{"compound": "gaseous TaF5(PMe3)⁻", "system": "doublet, anion of: pentafluoro(trimethylphosphine)tantalum", "method": "ωB97X-D3(BJ)", "net atomic charge of tantalum in the Hirshfeld scheme [e]": 0.50, "least positive Hirshfeld partial charge among the fluorine atoms [e]": -0.36, "Hirshfeld charge of the most positive fluorine atom [e]": -0.28, "Hirshfeld charge on the trimethylphosphine ligand [e]": 0.12, "Hirshfeld spin population ρ_spin(Ta)": 0.69, "lowest Hirshfeld spin population among the fluorine atoms": 0.01}
{"compound": "OH-covered Cu2O(100) (5.6 bridging OH per nm²), a model for native Cu oxide", "system": "reaction HfCl4 → HfCl3* + Cl* at a full inhibitor layer of butanethiol (bound by BuSH + OH* → C4H9S* + H2O; 5.6 per nm²), less one molecule per cell,, surface cell area 1.43 nm², p = 10 Pa", "method": "transition-state theory on optB88-vdW//r2SCAN+rVV10", "remark": "not checked against measurements; a product has no bond to the surface, and might desorb; a surface atom is drawn up, over an unknown barrier; from a constrained structure, not a true saddle; the top may be a constrained point on the way into the layer; with estimated vibrations", "lg(r_net / s⁻¹) per site, competing pathways excluded, T = 150 °C": -6.4, "lg(r_net / s⁻¹) per site, competing pathways excluded, T = 250 °C": -5.3, "lg(r_net / s⁻¹) per site, competing pathways excluded, T = 350 °C": -4.5}
{"compound": "amorphous InGaZnO_x (In/Ga/Zn molar ratio 1/3/2)", "system": "H atom (neighbours Ga at 1.60 Å (which has 3 O), Zn at 2.04 Å (5 O), Zn at 2.11 Å (4 O); nearest O at 2.48 and 2.58 Å; H at 2.25 Å) at an O vacancy holding two H (charge 0; as two H on metals; the missing O was bonded to 1 Ga and 3 Zn; nearest metals Ga at 1.8 Å, Zn at 2.0 Å, Zn at 2.2 Å, Zn at 2.2 Å and Ga at 3.0 Å)", "method": "LAK on r2SCAN geometries", "remark": "such values missed their lab check, which had only other elements; a learned potential made the glass", "²H QCC (C_Q) [MHz]": 0.064, "quadrupolar asymmetry parameter η_Q": 0.45}
{"compound": "contact between (111)-oriented fcc Cu and (010)-oriented MnP-type NiSi", "system": "from bottom to top, interface supercell of 16:3 surface cells, strain no more than 2.4%, close-packed rows 9° off those of the crystal before", "method": "DFT-r2SCAN", "remark": "an idealized interface", "Q_Bader/A of the lower Cu [e/nm²]": -0.5, "areal net Bader charge of the upper NiSi [e/nm²]": 0.5}
{"compound": "oxidation of the Si-Ge bond in the SiGe cluster model SiH2(OH)-Ge(GeH3)3 by aqueous peracetic acid", "system": "stepwise oxidation mechanism, 3 additional explicit waters, etchant concentration 1 mol/L", "method": "ωB97M-V/SMD//B3LYP-D4", "remark": "this method missed its lab check; the change with temperature is unreliable; ωB97M-V's barriers for Ge and SiGe are far above those from measured etch rates", "ΔG‡ at 80 °C (maximum rise in G from the reactants or any prior minimum) [kJ/mol]": 84.7, "log10 of the per-bond transition state theory rate in s⁻¹ at 80 °C in 1 M etchant": 0.3}
{"compound": "amorphous WO3 with 4.1 OH per nm² (a model of tungsten's native oxide)", "system": "reaction O-H* + Ru(cymene)(chd) → O-Ru(chd)(cymene·H)* (Ru(cymene)(chd) = (1,3-cyclohexadiene)(p-cymene)ruthenium), 1.46 nm² cell, gas at 10 Pa", "method": "transition-state theory on optB88-vdW//r2SCAN+rVV10", "remark": "r2SCAN+rVV10 missed its lab check on sticking probabilities; a lower path may exist; an electron probably moves on adsorption; one patch of a glass that a learned potential made; the adsorbed molecule is an ion; the product can fall back, so it assumes a further step that takes 1 s", "lg(r_net / s⁻¹) per site, competing pathways excluded, T = 150 °C": -7.1, "lg(r_net / s⁻¹) per site, competing pathways excluded, T = 250 °C": -4.7, "lg(r_net / s⁻¹) per site, competing pathways excluded, T = 350 °C": -4.8, "lg(r_net / s⁻¹) per site, competing pathways excluded, T = 450 °C": -6.2}
{"compound": "rhombohedral ZnInGaO4", "space_group": "R3m", "system": "Si dopant on a Ga site (Si_Ga), ordered host, 1×10²⁰ defects per cm³ in charge state +1, excluding free-carrier scattering", "method": "PBEsol (partly with r2SCAN force constants) + T-matrix and Boltzmann transport", "remark": "the same calculation in r2SCAN missed its lab check on dopants that give free carriers; the real, disordered material conducts heat much less well", "average defect scattering rate of 0.5 THz phonons from mass contrast alone [ns⁻¹]": 0.0022, "average defect scattering rate of 1 THz phonons from mass contrast alone [ns⁻¹]": 0.033, "average defect scattering rate of 1.5 THz phonons from mass contrast alone [ns⁻¹]": 0.17, "average defect scattering rate of 2 THz phonons from mass contrast alone [ns⁻¹]": 0.46, "average defect scattering rate of 3 THz phonons from mass contrast alone [ns⁻¹]": 1.0, "average defect scattering rate of 4 THz phonons from mass contrast alone [ns⁻¹]": 4.1}
{"compound": "m-Hf0.5Zr0.5O2 (111) slab in vacuum (P21/c, 5 cation layers)", "system": "Hf and Zr on alternating planes, each surface covered with 6 H2O per 49 Å² cell", "method": "r2SCAN on r2SCAN+rVV10 geometries", "remark": "not checked against measurements; some molecules are loosely bound and turn easily; sensitive to the arrangement of H", "absolute difference in E_vac between the top and bottom surfaces [eV]": 0.04}
{"compound": "Si₂Ge-back-bonded Ge dangling bond near the interface of SiO2 with strain-free Si0.25Ge0.75(001)", "system": "1.4 Å into the Si0.25Ge0.75 from interface 1, total charge 0, reaction: Ge• + H2O → Ge-OH + H", "method": "RPBE + transition-state theory with a kT/h prefactor", "remark": "one path at one site in one model; the released atom ends up bonded, not free; not checked against measurements", "log₁₀ of the forward reaction rate (s⁻¹) including zero-point energy at 125 °C": -1.4, "log₁₀ of the forward reaction rate (s⁻¹) including zero-point energy at 400 °C": 4.7, "common logarithm of the zero-point-corrected back-reaction rate in s⁻¹ at 125 °C": 4.0, "common logarithm of the zero-point-corrected back-reaction rate in s⁻¹ at 400 °C": 7.9}
{"compound": "amorphous InGaZnO_x (In/Ga/Zn molar ratio 1/3/6)", "system": "O atom (bonded to 2 In and 1 Zn; 3.04 Å from the defect) at an O vacancy holding one H (charge -1; as H on metal; the missing O was bonded to 2 Ga and 2 Zn; nearest metals Ga at 1.3 Å, Zn at 1.8 Å, Zn at 2.0 Å, Zn at 3.1 Å and Ga at 3.6 Å)", "method": "HSE06 on r2SCAN geometries", "remark": "such values missed their lab check; a learned potential made the glass; metals trap two of the electrons, and in HSE06 such forms are almost never as stable as charge +1; includes a lasting rearrangement of the glass", "C_Q (e²qQ/h) of ¹⁷O [MHz]": -4.50}
{"compound": "phosphorus-substituted Al0.75Sc0.25N in the wurtzite structure at an anion-site concentration of 4.17%", "system": "unstressed, disorder represented by a single Al36Sc12P2N46 quasirandom cell", "method": "r2SCAN+rVV10", "basal-plane static dielectric constant at fixed strain": 9.59, "ε_33^S (static)": 12.45}
{"compound": "amorphous InGaZnO_x (In/Ga/Zn molar ratio 2/2/1)", "system": "Ga atom (neighbours O at 1.84, 1.92, 1.95, 2.02 and 2.17 Å; nearest metal Zn at 3.08 Å; 2.49 Å from the defect) at interstitial H (charge +1; as a hydroxyl; nearest metals Ga at 2.5 Å, Zn at 2.6 Å, In at 2.8 Å, In at 2.8 Å and In at 3.0 Å)", "method": "LAK ΔSCF on r2SCAN geometries", "remark": "not checked against measurements; a learned potential made the glass; without the cell's charged background, about 0.2 eV higher per unit of positive charge", "ΔE_B(Ga 2p) with respect to the pristine-film Ga average [eV]": 0.47}
{"compound": "the aqueous cleavage of the B-O bond of BF2-OSi(OH)3 (a cluster model of borosilicate glass) by HF2⁻", "system": "3 further explicit waters, etchant at 1 mol/L, associative path", "method": "B3LYP-D4/C-PCM", "remark": "this method missed its lab check; rough, as its top isn't a saddle; a lower path may exist", "free energy difference at 25 °C between the two points that fix the ωB97M-V barrier (upper minus lower) [kJ/mol]": 113.0}
{"compound": "gas-phase reaction TiCl3(OH) → TiCl2(OH) + Cl", "method": "PBE0-D3(BJ)", "reactant Ti-Cl distance to the leaving group [Å]": 2.180, "overall Wiberg-Mayer bond order between the leaving ligand and the rest of the complex": 1.02, "relaxed bond force constant k_relaxed for the bond that dissociates [N/m]": 249, "atoms-in-molecules (AIM) charge on the leaving ligand in the reactant [e]": -0.55, "unrelaxed electronic dissociation energy [kJ/mol]": 422}
{"compound": "gaseous IrF2(NH2)", "system": "name: amidodifluoroiridium", "method": "B2GP-PLYP-D3(BJ)//ωB97X-D3(BJ)", "remark": "not checked against measurements; spin-contaminated", "vertical IE [eV]": 9.21, "adiabatic ionization energy (AIE) [eV]": 9.13}
{"compound": "pseudomorphic Ti on bare TiC(100)", "method": "RPBE", "remark": "the same calculation in r2SCAN+rVV10 missed its lab check on wetting", "layer 1 addition energy per atom, relative to the equilibrium bulk metal (negative: wets) [eV]": 0.17, "layer-resolved formation energy per atom, ML 2, relative to unstrained bulk metal [eV]": -0.32, "layer-resolved formation energy per atom, ML 3, relative to unstrained bulk metal [eV]": 0.17, "γ(1 ML/substrate) − γ(bare substrate), with μ_metal = E_bulk [J m-2]": 0.28, "average energy per atom to desorb the whole first monolayer as free atoms [eV]": 4.65}
{"compound": "gaseous MoO(acac)2", "system": "name: bis(acetylacetonato)oxomolybdenum", "method": "ωB97M-V//ωB97X-D3(BJ)", "Mo 4d weight in the hole orbital created by vertical ionization [%]": 87, "O 2p weight in the hole orbital created by vertical ionization [%]": 8, "rms radius of the hole orbital for vertical ionization [Å]": 1.3}
{"compound": "amorphous InGaZnO_x (In/Ga/Zn molar ratio 2/1/3)", "system": "In atom (bonded to 5 O; 2.67 Å from the defect) at interstitial H (charge +1; as a hydroxyl; nearest metals Zn at 2.5 Å, In at 2.7 Å, In at 2.7 Å, In at 2.7 Å and Zn at 2.9 Å)", "method": "DFT-r2SCAN", "remark": "not checked against measurements; a learned potential made the glass; includes a lasting rearrangement of the glass; without the cell's charged background, about 0.2 eV higher per unit of positive charge; with the core hole its sign may differ", "In 1s binding energy shift without final-state effects, relative to the In average in the defect-free film [eV]": 0.19, "initial-state ΔBE(In 1s) vs. the same atom without the defect [eV]": -0.12}
{"compound": "the fourth transition state in the aqueous cleavage of the Si-N bond of Si(NH2)F2-NHSiH3 (a cluster model of silicon nitride) by acid hydrolysis with H3O⁺", "system": "3 further explicit waters, etchant at 1 mol/L, associative path; at this point: Si-O forms", "method": "ωB97M-V/SMD//B3LYP-D4", "Wiberg bond order (WBO) of the silicon–nitrogen bond to the leaving group": 0.48, "partial charge on the central Si from IAO population analysis [e]": 1.93, "IAO partial charge of the leaving nitrogen atom [e]": -0.93, "WBI of the forming Si–O bond": 0.08}
{"compound": "the reaction AlCpI2* → AlCpI* + I* on Al-terminated Al3Ta(110)", "method": "harmonic transition-state theory on RPBE//rev-vdW-DF2", "log10 k_f(200 °C) in s⁻¹": 11.6, "log10 k_f(300 °C) in s⁻¹": 11.8, "log10 k_f(400 °C) in s⁻¹": 11.9, "300 °C reverse rate constant per site at unit coverages, log10(k/s⁻¹)": 12.1, "log10 of the probability of reaction per surface impingement from the gas at 300 °C": 0.0}
{"compound": "bare Ru(0001)", "system": "reaction Ru(tmm)(CO)3 → C7H5O3Ru* + H* (by C-H scission; Ru(tmm)(CO)3 = tricarbonyl(trimethylenemethane)ruthenium) at a full inhibitor layer of methanethiol (bound by MeSH → CH3S* + ½ H2; 6.3 per nm²), less one molecule per cell,, 1.57 nm² cell", "method": "optB88-vdW//r2SCAN+rVV10", "remark": "not checked against measurements; an unconfirmed saddle; the inhibitors move aside, over an unknown barrier", "apparent barrier (transition state vs. separated reactants) [eV]": 0.41, "ΔE‡ (from the adsorbed state) [eV]": 1.09, "inhibitor-induced shift in transition-state energy (inhibited minus uninhibited surface, each at its best site) [eV]": 3.13}
{"compound": "(010) YF3", "system": "reaction Y(acac)* + 2 F* → Y vacancy + YF2(acac)(g) at a top Y atom (originally bonded to 8 F), 1.66 nm^2 surface supercell", "method": "rev-vdW-DF2//r2SCAN+rVV10", "remark": "not checked against measurements", "etch product desorption energy [eV]": 4.83}
{"compound": "gaseous SeH⁻", "system": "singlet, anion of: selenium monohydride", "method": "ωB97X-D3(BJ)", "zero-point energy [eV]": 0.150, "vibrational wavenumber in the harmonic approximation [cm-1]": 2418}
{"compound": "the aqueous equilibrium [Bi(H2O2)(OH)(H2O)4]²⁺ + HO2⁻ ⇌ [Bi(HO2)2(H2O)4]⁺ + H2O", "system": "ligand, in any protonation state: peroxide", "method": "LC-ωPBE-D3(BJ)/SMD//B3LYP-D4 with no outer waters", "remark": "the same calculation in ωB97M-V/SMD missed its lab check; the method's mean absolute error on like measurements is 8.8 log units", "common logarithm of the equilibrium binding constant at 25 °C": 16.6}